Formula  System  Functional  Remark  Result
fourth transition state in the aqueous cleavage of the Si-N bond of Si(NH2)(OH)2-NHSiH3 (a cluster model of silicon nitride) by water  3 further explicit waters, in pure water, associative path; at this point: Si-N breaks  B3LYP-D4/C-PCM  -  Si-N distance (bond to the leaving group) 2.359 Å; magnitude of the imaginary frequency 156 cm-1
the sixth transition state in the aqueous cleavage of the Si-N bond of Si(NHSiH3)(NH2)2-NHSiH3 (a cluster model of silicon nitride) by water (helped by H3PO4)  3 further explicit waters, etchant at 1 mol/L, associative path; at this point: Si-N breaks  B3LYP-D4/C-PCM  -  Si-N distance (bond to the leaving group) 2.509 Å; magnitude of the imaginary frequency 153 cm-1
the second transition state in the aqueous cleavage of the Si-N bond of Si(CH2SiH3)(OH)2-NHSiH3 (a cluster model of SiCN) by HF  3 further explicit waters, etchant at 1 mol/L, associative path; at this point: Si-N breaks  B3LYP-D4/C-PCM  -  Si-N distance (bond to the leaving group) 2.493 Å; magnitude of the imaginary frequency 132 cm-1
transition state of the gas-phase reaction Si(CH3)3(NHSi(CH3)3) + Si(OH)2(OSiH3)2 → Si(CH3)3(OSi(OH)(OSiH3)2) + Si(CH3)3(NH2)  singlet path; second reactant: a molecular model of a geminal silanol; surface modeled: silica  ωB97X-D3(BJ)  -  Si-N distance (breaking bond) 1.89 Å; Si-N Mayer bond order (breaking bond) 0.78; H-O distance (breaking bond) 1.71 Å; H-O Mayer bond order (breaking bond) 0.10; Si-O distance (forming bond) 2.29 Å; Si-O Mayer bond order (forming bond) 0.31
second intermediate in the aqueous cleavage of the Si-N bond of Si(OH)2-NH in the ring Si(OH)2NH(SiH2NH)3 (a cluster model of silicon nitride) by OH⁻  3 further explicit waters, etchant at 1 mol/L, associative path; at this point: adduct  B3LYP-D4/C-PCM  -  Si-N distance (bond to the leaving group) 2.103 Å
third intermediate in the aqueous cleavage of the Si-N bond of Si(NH2)3-NHSiH3 (a cluster model of silicon nitride) by H3PO4  3 further explicit waters, etchant at 1 mol/L, associative path; at this point: adduct  B3LYP-D4/C-PCM  -  Si-N distance (bond to the leaving group) 1.960 Å; Si-O distance (new bond) 1.643 Å; angle between the new bond and the bond to the leaving group 86 degrees
gas-phase conversion of SiHCl3 to SiCl3NHN(CH3)2 via protonolysis by (CH3)2NNH2 with release of H2  -  ωB97X-D3(BJ)  -  Si-N distance (new bond in the first product) 1.68 Å; Si-N Mayer bond order (new bond in the first product) 1.29; Hirshfeld charge on the Si in the first product 0.37 e; H-H distance (new bond in the second product) 0.76 Å; H-H Mayer bond order (new bond in the second product) 1.00
second transition state for Si-N bond cleavage in the silicon nitride cluster model Si(NHSiH$_3$)$_2$(OH)-NHSiH$_3$ by HF in water  3 further explicit waters, etchant at 1 mol/L, associative path; at this point: Si-N breaks  B3LYP-D4/C-PCM  -  Si-N distance (bond to the leaving group) 2.560 Å; magnitude of the imaginary frequency 114 cm-1
gas-phase reaction HfI4 + cyclo[NHSiH2NHSiH2] → Hf(NHSiH2NHSiH2I)I3  second reactant: a molecular model of a silazane ring of two Si; surface modeled: silicon nitride  ωB97X-D3(BJ)  a structure keeps a stray imaginary mode  Si-N distance (reacting bond in the second reactant) 1.73 Å; Si-N Mayer bond order (reacting bond in the second reactant) 1.05; Hirshfeld charge on the Si at the reaction site in the second reactant 0.42 e
the second intermediate in the aqueous cleavage of the Si-N bond of Si(NH2)2F-NHSiH3 (a cluster model of silicon nitride) by HF  6 further explicit waters, etchant at 1 mol/L, associative path; at this point: adduct  B3LYP-D4/C-PCM  -  Si-N distance (bond to the leaving group) 1.785 Å; Si-O distance (new bond) 1.936 Å; angle between the new bond and the bond to the leaving group 172 degrees
first intermediate in the aqueous cleavage of the Si-N bond of SiF3-N(SiH3)2 (a cluster model of silicon nitride) by F⁻  3 further explicit waters, etchant at 1 mol/L, associative path; at this point: adduct  B3LYP-D4/C-PCM  -  Si-N distance (bond to the leaving group) 1.734 Å
gas-phase reaction Si(CH3)3(N(CH3)2) + cyclo[OSiH2OSiH2] → Si(CH3)3(OSiH2OSiH2N(CH3)2)  second reactant: a molecular model of a siloxane ring of two Si; surface modeled: silica  ωB97X-D3(BJ)  -  Si-N distance (reacting bond in the first reactant) 1.74 Å; Si-N Mayer bond order (reacting bond in the first reactant) 1.07; Hirshfeld charge on the Si in the first reactant 0.41 e; Si-O distance (reacting bond in the second reactant) 1.68 Å; Si-O Mayer bond order (reacting bond in the second reactant) 1.06; Hirshfeld charge on the Si at the reaction site in the second reactant 0.5 e
the fourth intermediate in the aqueous cleavage of the Si-N bond of Si(NH2)F2-NHSiH3 (a cluster model of silicon nitride) by F⁻  3 further explicit waters, etchant at 1 mol/L, associative path; at this point: adduct  B3LYP-D4/C-PCM  -  Si-N distance (bond to the leaving group) 1.828 Å; Si-O distance (new bond) 1.756 Å; angle between the new bond and the bond to the leaving group 91 degrees